Within GGA-PBEsol, ordered AgBiS1.5Se0.5 (C2, #5) is found to have a computed min. direct gap of 0.344 eV.
Within AM05, calcium titanate-type MgAl2O4 (uniaxial [001] strain of +1%) is found to have a computed min. direct gap of 5.025 eV.